Calculated properties

amorphous InGaZnO₄ with one O atom replaced by N, nearest neighbors of the original O atom: Ga (1.85 Å), Zn (2.05 Å), In (2.16 Å), In (2.55 Å), EF = EC, vs. ½N₂ and ½O₂; r²SCAN (remark: a learned potential made the glass; not checked against measurements, and a related check on crystals missed; a single hole may be bound too weakly; one site in one model); defect formation energy, q = 0: 4.59 eV